r2SCAN+SOC predicts that bcc tantalum metal has an average DOS within approximately ±0.2 eV of the Fermi level of 1.308 states/eV per atom and a mean magnitude of the group velocity on the Fermi surface of 5.893 10⁵ m/s.